First-principles data

crystal	space group	system	functional	remark	result	experiment
Y3Cu3SeS5	P31m	-	hybrid DFT (HSE06)	-	computed band gap 1.6 eV	-
NiAs-type niobium(II) sulfide	P6_3/mmc	uniaxially strained by +1% along [1-100]	DFT (PBEsol)	-	density of states within about 0.2 eV of the Fermi level 0.650 states/eV per atom; mean Fermi velocity 5.215 10⁵ m/s; energy relative to the unstrained cell 0.660 meV/atom; uniaxial stress, positive in tension 1.602 GPa	-
Sn2GaAg	P4/mmm	-	DFT (PBEsol)	-	lowest optical phonon at the zone centre (negative if imaginary) 46.65 cm⁻¹	-
Sc4As3Te	Cmmm	-	DFT (r2SCAN)	-	phonon-limited resistivity at 300 K 19 μΩ cm	-
Cu2LiGe	Fm-3m	-	DFT (PBEsol)	-	elastic constant C44 89.77 GPa; Poisson's ratio (Hill average) 0.308	-
CoMn2Si	F-43m	in the Mn2RuSi lattice	OFR2	doubtful	computed band gap 0.0 eV	-
Al2Ga3N4P	Cm	+2% isotropic strain within the (010) plane	DFT (r2SCAN)	-	volume 13 Å³/atom	-
Ag5BrI4	I4/mmm	-	DFT (PBEsol)	without LO-TO splitting	top optical phonon 125 cm-1	-
MgLiNaS2	I-4m2	-	DFT (PBEsol)	-	volume 20 Å³/atom	-
AgYO2	C2/m	-	DFT (PBEsol)	doubtful: it relaxed to a cell whose proportions differ from the given one's by over 8%	hole mass (harmonic mean over directions) 0.756 m_e; shear modulus (Hill average) 31.11 GPa; Young's modulus (Hill average) 85.75 GPa; elastic constant C11 177.7 GPa; elastic constant C12 63.62 GPa	-
PtV7	Im-3m	-	DFT (PBEsol)	-	phonon-limited resistivity at 300 K 17 μΩ cm	-
Sb2O5	C2/c	-	DFT (PBEsol)	-	energy of formation -1.3 eV/atom	formation enthalpy = -971.9 kJ/mol (298 K)